crystal & space group & system & functional & remark & residual resistivity of one spin channel alone (spin parallel to the starting moments) [μΩ cm] & residual resistivity of one spin channel alone (spin antiparallel to the starting moments) [μΩ cm] \\
\hline
hexagonal Co & P63/mmc & randomly distributed Si_Co substitutional defects, 3.1 per 100 lattice sites, begun with parallel moments, atoms at rest, averaged over directions & PBEsol + Kubo-Greenwood & not checked against measurements; the extrapolation to zero broadening is over 20% unsure; functionals differ widely on it & 15 & 70 \\
FeSi2 in amorphous form & - & melt-quenched, begun with parallel moments, atoms at rest & LDA + Kubo-Greenwood on PBEsol geometries & the same calculation in PBEsol missed its lab check on glasses; the true value may be far higher, owing to localization; it may even be an insulator; such Si-rich glasses come out far too low; functionals differ widely on it; a learned potential made the glass & 1500 & 1500 \\